Hf₃Al₄B₂ (R32) | PET-OMat-S (machine-learned potential) (remark: doubtful: the cell and its end members may not have kept one structure) | alloy formation enthalpy from the P6/mmm parent compounds HfB₂ and HfAl₂: 354.4 meV/atom